DFT results

amorphous In-Zn oxide (In:Zn = 1:3), O atom (bonded to 2 In and 2 Zn; 3.48 Å from the defect) at an O vacancy (charge +2; the missing O was bonded to 2 In and 2 Zn; nearest metals In at 2.4 Å, In at 2.5 Å, Zn at 2.5 Å, Zn at 2.9 Å and Zn at 2.9 Å) by HSE06 on r²SCAN geometries (remark: such values missed their lab check; a learned potential made the glass) -> quadrupole coupling C_Q of ¹⁷O 5.21 MHz
a-InGaZnO (In:Ga:Zn = 1:3:6), O atom (bonded to 1 Ga and 2 Zn at 1.81 to 1.97 Å) (the lower in coupling of 2 such), sample 8, generated by quenching, no defect introduced by DFT (r2SCAN) (remark: such values missed their lab check; a learned potential made the glass; the sign means little, as η is near 1) -> quadrupole coupling C_Q of ¹⁷O -4.44 MHz, field-gradient asymmetry η 0.96
a-InGaZnO (In:Ga:Zn = 1:2:1), O atom (bonded to 2 In and 1 Ga at 1.87 to 2.10 Å), sample 5, generated by quenching, no defect introduced by DFT (r2SCAN) (remark: such values missed their lab check; a learned potential made the glass) -> quadrupole coupling C_Q of ¹⁷O 5.60 MHz, field-gradient asymmetry η 0.24
a-InGaZnO (In:Ga:Zn = 5:1:6), O atom (bonded to 3 In and 1 Ga at 1.83 to 2.65 Å), sample 5, generated by quenching, no defect introduced by DFT (r2SCAN) (remark: such values missed their lab check; a learned potential made the glass) -> quadrupole coupling C_Q of ¹⁷O 3.50 MHz, field-gradient asymmetry η 0.85
amorphous In-Ga-Zn oxide (In:Ga:Zn = 10:1:1), O atom (bonded to 4 In; 2.90 Å from the defect) at two interstitial H from a split H2 (charge 0; as one H on metal and a hydroxyl; the metals nearest to either H are In at 1.9 Å, In at 2.0 Å, In at 2.5 Å, In at 2.6 Å and In at 2.7 Å) by LAK on r²SCAN geometries (remark: such values missed their lab check; a learned potential made the glass) -> quadrupole coupling C_Q of ¹⁷O 3.52 MHz
amorphous In-Zn mixed oxide with a molar In-to-Zn ratio of 1:1, O atom (bonded to 1 In and 3 Zn at 1.99 to 2.18 Å), sample 6, generated by quenching, no defect introduced by DFT (r2SCAN) (remark: such values missed their lab check; a learned potential made the glass) -> quadrupole coupling C_Q of ¹⁷O 3.33 MHz, field-gradient asymmetry η 0.74
Ga2O3 in the amorphous state, O atom (bonded to 3 Ga at 1.81 to 1.97 Å) (the lower in coupling of 2 such), sample 7, generated by quenching, no defect introduced by HSE06 on r²SCAN geometries (remark: such values missed their lab check; a learned potential made the glass) -> quadrupole coupling C_Q of ¹⁷O 4.64 MHz
a-InGaZnO (In:Ga:Zn = 2:1:2), O atom (bonded to 2 In and 2 Zn; 3.09 Å from the defect) at interstitial H (charge -1; as H on metal; nearest metals In at 1.8 Å, In at 2.2 Å, Ga at 2.7 Å, Zn at 2.8 Å and Ga at 2.9 Å) by DFT (r2SCAN) (remark: such values missed their lab check; a learned potential made the glass; usually not the lowest form at this charge) -> quadrupole coupling C_Q of ¹⁷O -1.71 MHz, field-gradient asymmetry η 0.49
amorphous In-Ga mixed oxide with a molar In-to-Ga ratio of 1:5, O atom (bonded to 3 Ga; 3.37 Å from the defect) at interstitial H (charge +1; as a hydroxyl; nearest metals Ga at 2.4 Å, Ga at 2.5 Å, Ga at 2.6 Å, Ga at 3.0 Å and Ga at 3.4 Å) by DFT (r2SCAN) (remark: such values missed their lab check; a learned potential made the glass) -> quadrupole coupling C_Q of ¹⁷O 4.63 MHz, field-gradient asymmetry η 0.39
a-InGaZnO (In:Ga:Zn = 2:3:1), O atom (bonded to 1 In, 2 Ga and 1 Zn; 3.80 Å from the defect) at interstitial H (charge -1; as a hydroxyl; nearest metals Zn at 2.3 Å, Zn at 2.4 Å, In at 2.6 Å, Ga at 2.6 Å and Ga at 2.7 Å) by HSE06 on r²SCAN geometries (remark: such values missed their lab check; a learned potential made the glass; metals trap two of the electrons, and in HSE06 such forms are almost never as stable as charge +1; includes a lasting rearrangement of the glass) -> quadrupole coupling C_Q of ¹⁷O -1.95 MHz
amorphous In-Zn oxide (In:Zn = 1:2), O atom (bonded to 3 In and 1 Zn at 2.13 to 2.33 Å), defect-free, quenched sample 7 by HSE06 on r²SCAN geometries (remark: such values missed their lab check; a learned potential made the glass) -> quadrupole coupling C_Q of ¹⁷O -3.10 MHz
amorphous In-Zn mixed oxide with a molar In-to-Zn ratio of 5:1, O atom (bonded to 3 In and 1 Zn; 3.78 Å from the defect) at an O vacancy (charge 0; the missing O was bonded to 2 In and 1 Zn; nearest metals In at 1.2 Å, In at 2.1 Å, Zn at 2.2 Å, Zn at 3.1 Å and In at 3.4 Å) by DFT (r2SCAN) (remark: such values missed their lab check; a learned potential made the glass; the sign means little, as η is near 1) -> quadrupole coupling C_Q of ¹⁷O -2.97 MHz, field-gradient asymmetry η 0.93
amorphous In-Ga mixed oxide with a molar In-to-Ga ratio of 1:1, O atom (bonded to 1 In and 2 Ga; 2.60 Å from the defect) at an O vacancy with one H 4.3 Å away (charge -1; as H on metal; the missing O was bonded to 1 In and 2 Ga; the metals nearest to the vacant site are Ga at 1.6 Å, Ga at 1.7 Å, In at 1.8 Å, Ga at 2.7 Å and Ga at 4.2 Å) by HSE06 on r²SCAN geometries (remark: such values missed their lab check; a learned potential made the glass; metals trap two of the electrons, and in HSE06 such forms are almost never as stable as charge +1) -> quadrupole coupling C_Q of ¹⁷O 4.77 MHz
a-InGaZnO (In:Ga:Zn = 2:1:3), O atom (bonded to 2 In, 1 Ga and 1 Zn; to 1 In, 1 Ga and 1 Zn without the defect; 2.90 Å from the defect) at interstitial H (charge -1; as H on metal; nearest metals Ga at 1.6 Å, Zn at 1.9 Å, Zn at 3.1 Å, In at 3.2 Å and In at 3.3 Å) by LAK on r²SCAN geometries (remark: such values missed their lab check; a learned potential made the glass; usually not the lowest form at this charge; includes a lasting rearrangement of the glass) -> quadrupole coupling C_Q of ¹⁷O 1.93 MHz
amorphous In-Ga mixed oxide with a molar In-to-Ga ratio of 3:1, O atom (bonded to 1 In and 2 Ga; to 2 In and 1 Ga without the defect; 2.36 Å from the defect) at an O vacancy (charge +2; the missing O was bonded to 2 In and 1 Ga; nearest metals In at 2.3 Å, Ga at 2.3 Å, In at 2.4 Å, Ga at 3.2 Å and In at 3.4 Å) by LAK on r²SCAN geometries (remark: such values missed their lab check; a learned potential made the glass; includes a lasting rearrangement of the glass) -> quadrupole coupling C_Q of ¹⁷O 5.31 MHz
amorphous Ga-Zn oxide (Ga:Zn = 2:1), O atom (bonded to 2 Ga and 1 Zn; 3.35 Å from the defect) at interstitial H (charge -1; as a hydroxyl; nearest metals Ga at 2.4 Å, Zn at 2.6 Å, Zn at 2.7 Å, Zn at 3.1 Å and Ga at 3.2 Å) by HSE06 on r²SCAN geometries (remark: such values missed their lab check; a learned potential made the glass; metals trap two of the electrons) -> quadrupole coupling C_Q of ¹⁷O 5.71 MHz